Simulation summary

## hafnium zirconium oxide (HfZrO4) (Pc), silicon-tungsten pair (Si_Hf–W_Hf), polar orthorhombic phase, Hf and Zr in alternate (001) planes, charge -1, spin 3/2, about C1 symmetry, nucleus: Zr with 7 O at 2.06 to 2.30 Å, 3.34 Å from the atom with the most spin
HSE results
remark: hardly checked against measurements for such a metal; the isotropic part lacks core polarization
axial ⁹¹Zr hyperfine coupling b (A∥ = a + 2b): 0.27 MHz